{"compound": "Co1 Cu3 Ni1", "space_group": "Imm2", "method": "EAM (force field)", "volume [Å³/atom]": 11.5}